Relaxed structures from a DFT study of Al on La's site next to a vacancy of O in La2O3 (P-3m1); at a 4-fold site of O

They can include metastable forms, forms that only their symmetry keeps from distorting, and reference structures, such as a clean host or a free molecule. Many lattices were held, and may come from another functional. Learned potentials proposed many of the starting structures, and made any amorphous part.

A supercell with the defect (1 Al, 27 La and 41 O atoms), relaxed in r2SCAN:
69
Lattice="9.8381 -3.408 0 1.9676 -10.224 -6.127 -1.9676 10.224 -6.127" pbc="T T T"
La 1.931 -1.147 -10.79
La 7.85 -4.56 -10.702
La 5.904 -1.195 -10.727
O 1.959 1.132 -10.151
O 3.891 -2.295 -10.066
O 5.941 1.154 -10.118
O 9.842 -5.739 -10.014
O 7.934 -2.27 -10.018
O 3.945 -4.531 -8.328
O 1.933 -1.121 -8.297
O 5.901 -1.137 -8.285
O 0.021 2.328 -8.269
O 3.93 2.279 -8.343
O 7.871 2.356 -8.311
O 9.866 -8.03 -8.249
O 7.82 -4.565 -8.196
La 3.916 -2.261 -7.66
La 7.885 -2.267 -7.651
La 1.967 1.151 -7.708
La 5.92 1.16 -7.702
La 0.002 4.627 -7.652
La 3.919 4.582 -7.703
La 7.893 -9.187 -7.582
La 2.056 -5.775 -7.649
La 5.823 -5.709 -7.583
La 9.822 -5.732 -7.648
O 7.719 -6.958 -6.261
O 9.962 -10.327 -6.22
O 3.96 0.028 -6.168
O 2.015 3.484 -6.166
O -0.039 6.997 -6.217
O 1.974 -3.377 -6.122
O 5.857 -3.367 -6.061
O 9.826 -3.362 -6.148
O 7.831 0.076 -6.097
O 5.868 3.403 -6.117
O 6.233 -10.44 -6.043
O 3.855 -6.435 -6.011
O 7.573 6.589 -6.021
O 3.972 6.719 -5.997
La 3.96 2.283 -4.808
La 5.895 -7.975 -4.706
La 1.983 -7.929 -4.653
La 7.839 -4.489 -4.655
La 1.936 -1.106 -4.734
La -0.005 2.298 -4.738
La 9.859 -7.927 -4.612
La 3.919 -4.49 -4.606
La 5.889 -1.118 -4.616
La 7.838 2.249 -4.577
La 2.026 5.667 -4.622
O 1.987 1.184 -4.147
O 5.921 -5.687 -3.998
O 9.834 -5.645 -4.029
O 7.922 -2.22 -3.988
O 0.007 4.52 -3.987
O 1.921 -5.658 -3.912
O 3.859 -2.136 -3.928
O 5.824 1.183 -3.858
O 3.904 4.397 -3.83
O 7.853 -4.519 -2.258
Al 1.979 1.163 -2.296
O 5.968 -1.202 -2.19
O 1.884 -0.678 -2.183
O 0.349 2.03 -2.177
O 3.933 -4.442 -2.149
La 9.848 -5.559 -1.527
La 7.999 -2.299 -1.52
La 3.87 -2.097 -1.526

A supercell with the defect (1 Al, 27 La and 41 O atoms), relaxed in HSE06:
69
Lattice="9.8381 -3.408 0 1.9676 -10.224 -6.127 -1.9676 10.224 -6.127" pbc="T T T"
La 1.92 -1.161 -10.775
La 0.013 2.317 -10.759
La 7.846 -4.56 -10.698
La 5.898 -1.208 -10.717
O 1.954 1.13 -10.162
O 3.885 -2.293 -10.06
O 5.947 1.147 -10.116
O 9.84 -5.75 -10.012
O 7.943 -2.269 -10.015
O 3.929 2.274 -8.359
O 3.951 -4.522 -8.325
O 1.925 -1.12 -8.3
O 5.902 -1.144 -8.286
O 0.026 2.342 -8.264
O 7.866 2.355 -8.308
O 9.867 -8.033 -8.248
O 7.822 -4.563 -8.193
La 2.063 -5.777 -7.658
La 9.82 -5.737 -7.659
La 3.912 -2.254 -7.667
La 7.893 -2.268 -7.661
La 1.97 1.151 -7.722
La 5.916 1.154 -7.705
La 0.004 4.642 -7.658
La 3.91 4.575 -7.711
La 7.9 -9.203 -7.58
La 5.824 -5.705 -7.581
O 7.69 -6.985 -6.273
O -0.041 7.047 -6.251
O 9.993 -10.347 -6.232
O 9.819 -3.35 -6.152
O 3.957 0.04 -6.186
O 2.04 3.5 -6.169
O 6.269 -10.458 -6.062
O 1.964 -3.355 -6.118
O 7.825 0.082 -6.088
O 5.839 3.379 -6.11
O 3.822 -6.407 -6.018
O 5.86 -3.365 -6.044
O 7.55 6.557 -6.039
O 3.971 6.692 -5.949
La 3.963 2.283 -4.798
La 5.906 -7.978 -4.693
La 1.926 -1.105 -4.734
La -0.008 2.3 -4.736
La 9.858 -7.919 -4.59
La 3.919 -4.485 -4.605
La 7.829 -4.477 -4.639
La 5.89 -1.125 -4.604
La 7.826 2.233 -4.558
La 2.047 5.66 -4.604
O 1.982 1.187 -4.168
O 5.915 -5.692 -4.004
O 9.82 -5.645 -4.032
O 7.925 -2.219 -3.987
O 0.008 4.526 -3.996
O 1.916 -5.644 -3.9
O 3.853 -2.129 -3.935
O 5.824 1.173 -3.848
O 3.908 4.389 -3.81
O 7.838 -4.517 -2.26
Al 1.975 1.165 -2.316
O 3.934 -4.437 -2.155
O 5.974 -1.216 -2.194
O 1.873 -0.68 -2.21
O 0.342 2.032 -2.203
La 9.843 -5.552 -1.532
La 8.011 -2.3 -1.528
La 3.858 -2.085 -1.541

A supercell with the defect (1 Al, 27 La and 41 O atoms), relaxed in PBEsol:
69
Lattice="9.8381 -3.408 0 1.9676 -10.224 -6.127 -1.9676 10.224 -6.127" pbc="T T T"
La 1.92 -1.166 -10.771
La 0.015 2.323 -10.755
La 7.846 -4.56 -10.699
La 5.898 -1.215 -10.718
O 1.954 1.128 -10.154
O 3.884 -2.292 -10.055
O 5.943 1.143 -10.114
O 9.84 -5.748 -10.008
O 7.948 -2.266 -10.012
O 3.931 2.275 -8.363
O 9.871 -8.031 -8.255
O 3.951 -4.522 -8.325
O 1.926 -1.122 -8.299
O 5.905 -1.149 -8.288
O 0.03 2.347 -8.265
O 7.865 2.352 -8.313
O 7.828 -4.559 -8.196
La 2.061 -5.777 -7.661
La 9.821 -5.738 -7.655
La 3.913 -2.255 -7.662
La 7.899 -2.267 -7.658
La 5.915 1.148 -7.703
La 1.973 1.15 -7.718
La 0.006 4.649 -7.653
La 3.907 4.574 -7.712
La 7.918 -9.209 -7.571
La 5.833 -5.686 -7.569
O 7.687 -6.99 -6.276
O -0.047 7.057 -6.26
O 9.985 -10.343 -6.241
O 9.817 -3.348 -6.151
O 3.968 0.044 -6.194
O 2.053 3.509 -6.17
O 6.274 -10.468 -6.069
O 1.959 -3.354 -6.112
O 5.856 -3.383 -6.055
O 7.822 0.085 -6.083
O 5.839 3.379 -6.105
O 3.809 -6.406 -6.016
O 7.544 6.553 -6.048
O 3.974 6.684 -5.928
La 3.966 2.285 -4.808
La 5.909 -7.978 -4.691
La 1.921 -1.105 -4.737
La -0.01 2.301 -4.739
La 9.856 -7.918 -4.589
La 3.915 -4.482 -4.608
La 7.826 -4.476 -4.642
La 5.89 -1.119 -4.606
La 7.824 2.231 -4.56
La 2.055 5.657 -4.602
O 1.987 1.19 -4.177
O 5.91 -5.694 -4.004
O 9.813 -5.645 -4.032
O 7.92 -2.222 -3.991
O 0.01 4.53 -4
O 1.916 -5.642 -3.894
O 3.856 -2.128 -3.943
O 5.824 1.17 -3.842
O 3.911 4.387 -3.798
O 7.834 -4.516 -2.266
Al 1.972 1.164 -2.305
O 3.934 -4.433 -2.158
O 5.972 -1.219 -2.199
O 1.871 -0.701 -2.228
O 0.321 2.043 -2.22
La 9.84 -5.555 -1.533
La 8.01 -2.299 -1.532
La 3.849 -2.08 -1.546

A supercell with the defect (1 Al, 27 La and 41 O atoms), relaxed in RPBE:
69
Lattice="9.8381 -3.408 0 1.9676 -10.224 -6.127 -1.9676 10.224 -6.127" pbc="T T T"
La 1.923 -1.148 -10.799
La 7.846 -4.562 -10.705
La 5.901 -1.193 -10.733
O 1.955 1.129 -10.164
O 3.886 -2.292 -10.075
O 5.943 1.155 -10.123
O 9.837 -5.744 -10.017
O 7.929 -2.271 -10.025
O 3.951 -4.526 -8.322
O 1.926 -1.121 -8.302
O 5.9 -1.136 -8.29
O 0.017 2.329 -8.277
O 3.926 2.276 -8.341
O 7.873 2.355 -8.316
O 9.859 -8.031 -8.244
O 7.815 -4.566 -8.193
La 3.912 -2.255 -7.662
La 7.884 -2.268 -7.654
La 1.961 1.149 -7.713
La 5.921 1.16 -7.706
La 0.004 4.627 -7.655
La 3.921 4.581 -7.705
La 7.871 -9.183 -7.586
La 2.053 -5.766 -7.644
La 5.82 -5.74 -7.591
La 9.819 -5.734 -7.65
O 7.696 -6.973 -6.281
O 9.968 -10.331 -6.213
O 3.955 0.019 -6.171
O 2.004 3.488 -6.167
O -0.043 6.99 -6.221
O 6.223 -10.422 -6.053
O 1.974 -3.375 -6.128
O -0.012 0.056 -6.146
O 7.828 0.082 -6.094
O 5.869 3.399 -6.123
O 3.881 -6.452 -6.02
O 5.867 -3.345 -6.037
O 7.582 6.587 -6.017
O 3.964 6.707 -5.986
La 3.962 2.278 -4.818
La 5.888 -7.977 -4.715
La 1.979 -7.931 -4.66
La 7.837 -4.477 -4.653
La 1.938 -1.101 -4.725
La 0.007 2.302 -4.727
La 9.862 -7.929 -4.615
La 3.928 -4.49 -4.613
La 5.891 -1.124 -4.615
La 7.834 2.242 -4.577
La 2.028 5.667 -4.621
O 1.998 1.189 -4.138
O 5.928 -5.686 -3.999
O 9.831 -5.644 -4.034
O 7.933 -2.212 -3.977
O 0.005 4.525 -3.979
O 1.926 -5.657 -3.925
O 3.857 -2.14 -3.926
O 5.811 1.183 -3.855
O 3.902 4.38 -3.829
O 7.854 -4.514 -2.251
Al 2.022 1.185 -2.256
O 3.936 -4.445 -2.154
O 5.969 -1.209 -2.182
O 1.9 -0.683 -2.158
O 0.361 2.049 -2.148
La 9.85 -5.56 -1.527
La 8.01 -2.29 -1.517
La 3.87 -2.103 -1.524
